{"formula": "Ru", "sg": "P63/mmc", "case": "Pt_Ru at the unstable stacking fault along the 1/3[-12-10] slip path on (10-10)", "xc": "r2SCAN", "remark": "not checked against measurements; the reference site may not be converged", "segregation energy at the site closest to the fault plane (negative = bound) [eV]": -0.240}